Calculated properties

When Ga on Ti's site in amorphous TiN (mean over sites) is calculated with r²SCAN (remark: not checked against measurements; a learned potential made the glass; sites were chosen for an easy hop of the host's atom), the binding energy to a neighbouring Ti vacancy (positive if they attract) is 0.18 eV, the barrier to hop into a neighbouring Ti vacancy is 0.34 eV and the activation energy of the vacancy hop relative to Ti's own (barrier difference less binding) is -1.17 eV.

We ran r²SCAN on Fe_Ga at the Ga core of the perfect 60° dislocation in GaAs (#216) (Burgers vector 1/2⟨110⟩, line along ⟨110⟩, glide plane (111), core structure: glide set, with a 5/7 ring and a single period, one defect per 16.0 Å of line) (remark: this method missed its lab check in Si) and found that its binding energy to the dislocation (positive if they attract, charge 0) is 0.23 eV.

When a single Ge adatom on bare cubic TaN(100), distorted is calculated with r²SCAN+rVV10 (remark: this method missed its lab check on barriers; the slab's magnetism may be an artefact; a soft, vacancy-free slab, unlike the real crystal), the hopping diffusion barrier in the easiest direction is 1.018 eV.

We ran r²SCAN on a regular Si-O bond near the interface of amorphous HfO2 on amorphous SiO2 (1.3 Å into the amorphous SiO2 from interface 1, total charge 0, reaction: among the atoms of Si-O + NH3, a step that breaks Hf-O, Hf-O, Si-O, Si-N and N-H and forms Si-N and O-H) (remark: one path at one site in one model; a more direct path may be much lower; may include a change elsewhere in the stack; not checked against measurements) and found that its energy of the transition state relative to the neutral site alone and NH3 in the gas is 1.67 eV.